Compound & Space group & Case & Method & Calculated E$_{gap}$ [eV] & lab value \\
\hline
SiGe & Imm2 & - & HSE06@PBE & 1.05 & Si0.5Ge0.5 (alloy, amorphous): optical gap = 1.43 eV (film, hydrogenated a-Si,Ge:H, about 50 at.% Ge, magnetron sputtered, Tauc plot) \\
bcc indium & - & (001) surface plane, film thickness 11.2 Å & GGA-PBEsol & 0.00 & bulk In (phase not stated): band gap = 0 eV (a metal, no gap) \\